diamond cubic Si [Fd-3m], Ni on Si's site, charge -1, spin 1/2, about Cs symmetry by r2SCAN on HSE06 geometries (remark: not the lowest state that a search found; the ground state is unsure) => combined contribution of all nickel atoms to the net spin magnetisation 0.42 electrons, combined contribution of all silicon atoms to the net spin magnetisation 0.58 electrons
M-phase (P21/c) HfO₂ (1̄11) film with 3 layers of metal ions and vacuum on both sides, in-plane lattice relaxed, with areas as cut, bare by r2SCAN+rVV10 (remark: not checked against measurements) => mean cation Bader charge Q_B in cation layer 1 from the surface, averaged over the upper and lower faces 2.62 e, mean cation Bader charge Q_B in cation layer 2 from the surface, averaged over the upper and lower faces 2.65 e
gas-phase reaction InF2(OH) → InF2 + OH by CCSD(T)//PBE0-D3(BJ) (remark: not checked against measurements) => bond strength as the dissociation enthalpy at T = 298 K 338.2 kJ mol⁻¹
(101) surface of α-cristobalite SiO₂ at a coverage of 4.9 NH₂ nm⁻², reaction NH2* + aniline → NHPh* + NH3 (surface group's replacement), 1.63 nm² cell by HSE06-D3(BJ)//r2SCAN+rVV10 with a ωB97M-V cluster correction (remark: not checked against measurements; the surface is metastable, as it has a lower form) => barrier height ΔE‡ referenced to the adsorbed reactant state 1.69 eV, energy of the transition state with respect to the infinitely separated reactants 0.92 eV, E_a,rev (from adsorbed products) 1.66 eV, maximum rise in energy from any state to a later one on the full reaction and desorption profile 1.69 eV
gas-phase DEA reaction ZrF₃Cl + e⁻ → ZrF₂Cl + F⁻ by PBE0-D3(BJ)//ωB97X-D3(BJ) (remark: not checked against measurements) => E_th (thermochemical, 0 K) 3.28 eV
clean InN(10-10), reaction Sc (adatom) + In (top layer) → Sc (top layer) + In (adatom) (incorporation of an adatom), 1.61 nm² cell by RPBE//r2SCAN+rVV10 (remark: not checked against measurements) => incorporation energy (negative if favourable) -1.77 eV
4H-silicon carbide, manganese at the silicon position, in its lowest form at each charge by DD-r2SCAN (remark: not checked against measurements) => Ω_rel for q = +1 with E_F at the valence-band maximum 1.4 Å³, relaxation volume ΔV_rel of the +1 charge state, Fermi energy at the conduction band edge 1.9 Å³, dE_f/dε_∥ ((001) biaxial strain, tension positive, charge state +1, E_F = E_VBM) -73 meV/%, dE_f/dε (uniaxial stress ∥ [100], tensile ε > 0, q = +1, E_F = E_VBM) -29 meV/%
β-Si₃N₄(101̄0) terminated with 4.5 NH₂ and 4.5 NH groups per nm², reaction N-H* + SiMe3(NMe2) → N-SiMe3* + HNMe2 (first ligand exchange), 1.32 nm² cell by RPBE//r2SCAN+rVV10 (remark: r2SCAN+rVV10 missed its lab check on barriers) => forward reaction barrier from the adsorbed state 2.08 eV, TS energy vs. separated reactants 2.44 eV, activation energy of the reverse reaction starting from the adsorbed products 1.72 eV, maximum uphill energy along the full pathway through desorption, from any state to any later one 2.44 eV
amorphous InGaO_x (In/Ga = 1/5), O atom (neighbours Ga at 1.90 Å (which has 4 O), Ga at 1.93 Å (4 O), Ga at 1.98 Å (4 O); 3.88 Å from the defect) at an O vacancy (charge +2; the missing O was bonded to 3 Ga; nearest metals Ga at 2.0 Å, Ga at 2.1 Å, Ga at 2.5 Å, In at 3.0 Å and Ga at 3.3 Å) by DFT-r2SCAN (remark: not checked against measurements; a learned potential made the glass; without the cell's charged background, about 0.2 eV higher per unit of positive charge; with the core hole its sign may differ) => initial-state oxygen 1s core-electron binding energy minus its mean value in the film without defects 0.87 eV, initial-state O 1s core-level binding energy shift relative to the same atom in the defect-free structure 0.76 eV
RhCl(PF₃)₂ on C₂H₅/Rh(111) at a precoverage of 5.1 C₂H₅/nm², 1.57 nm² cell by rev-vdW-DF2 => sum of net atomic Bader charges over the adsorbate -0.46 e, adsorption-induced work function shift Δφ 0.51 eV, highest harmonic wavenumber of the adsorbate 815 cm^-1
Na atom occupying an Ta site in amorphous Cu₅₀Ta₅₀, mean over sites by PBEsol on r2SCAN geometries (remark: not checked against measurements; a learned potential made the glass; some hops differ from the host atom's; only 1 site gave a value; sites were chosen for an easy hop of the host's atom) => impurity–vacancy binding energy with a neighboring V_Ta (positive values mean attraction) 1.28 eV
bare NiSi(010) surface, indexed in Pnma with b as the shortest axis, reaction [C4H9S]* + HfCl4 → Cl* + [C4H9S]HfCl3* at a full inhibitor layer of butanethiol (bound by BuSH → C4H9S* + H*; 4.4 per nm²), 1.13 nm² cell, gas at 10 Pa by transition-state theory on r2SCAN+rVV10 (remark: not checked against measurements; the slab has a lower form; with estimated vibrations) => Arrhenius parameter E_a for the rate constant from the adsorbed state at 250 °C 0.66 eV, log10 of the frequency factor for reaction of the adsorbed molecule in s⁻¹ at 250 °C 11.6, log10 of the first-order rate constant for reaction of the adsorbed species, in s⁻¹, at 250 °C 5.2, log10 of the one-way (forward) rate per site in s⁻¹ at 250 °C, with no reverse reaction -2.2
Si3Ge (P-4m2) with In on 1.04% of the Si sites (3.8×10²⁰ cm⁻³), ordered alloy, periodic array of neutral dopants, site beside 2 Si and 2 Ge, at the undoped r2SCAN lattice, site symmetry mm2, no spin-orbit coupling by DFT-r2SCAN (remark: not checked against measurements; another form is close in energy, and other methods may prefer it) => Fermi level penetration into the valence band (rigid bands of the pure host, same hole density) 0.187 eV, rigid-band density of states at the Fermi level of the undoped host at the same hole concentration 3.4e+21 per eV per cm³
aqueous-phase reaction of HO₂⁻ with the silicon cluster model SiH₂(SiH₃)-SiH₃ that breaks the Si–Si bond but not the O–O bond, 3 further explicit waters, etchant at 1 mol/L, associative path by PBE0-D3(BJ)/SMD//B3LYP-D4 (remark: this method missed its lab check; rough, as its top isn't a saddle) => Gibbs free energy barrier at 25 °C (largest rise from the reactants or any preceding minimum) 73.8 kJ mol⁻¹, log10 k (Eyring, per bond, k in s⁻¹, 25 °C, 1 M etchant) -0.1
In-Ga-Zn oxide (amorphous, 1:3:6 metal atomic ratio), Zn atom (bonded to 5 O; 2.93 Å from the defect) at interstitial H (charge -1; as a hydroxyl; nearest metals Zn at 2.3 Å, Zn at 2.4 Å, Ga at 2.4 Å, Zn at 2.7 Å and Zn at 2.9 Å) by LAK on r2SCAN geometries (remark: such values missed their lab check; a learned potential made the glass; metals trap two of the electrons, and in HSE06 such forms are almost never as stable as charge +1) => electric quadrupole interaction constant C_Q(⁶⁷Zn) 22.6 MHz
bare α-Al2O3(0001), surface Al atom (bonded to 3 O, and to O of the adsorbate; 0.4 Å above the adsorbate-free surface's top heavy atom) beside reacted CF3COOH (split into C2F3O2 (on Al) and H (on O)), coverage 0.73 per nm² by PBEsol ΔSCF on r2SCAN+rVV10 geometries (remark: its lab check passed, but had no case like this; other products may be lower) => ΔE_B(Al 2p3/2) relative to the substrate line -0.06 eV